Formula; System; Theory; Kinetic energy of the CH3 along the normal (at 8.21 fs) [eV]; Kinetic energy of the CH3 along the normal (at 18.71 fs) [eV]; Kinetic energy of the CH3 along the normal (at 32.21 fs) [eV]; Kinetic energy of the CH3 along the normal (at 51.71 fs) [eV]; Kinetic energy of the CH3 along the normal (at 77.21 fs) [eV]
Si(111), with one CH3 on each top Si atom; recoil ejection of CH3 from the surface, kick along the outward normal to the group CH3 as a whole, which has 1 C-Si bond to the surface and whose C lies 0.40 Å below the highest atom, 1.15 nm² cell at 0 K, one trajectory after a recoil of 3.687 eV; r2SCAN molecular dynamics; 2.64; 1.37; 0.69; 0.38; 0.23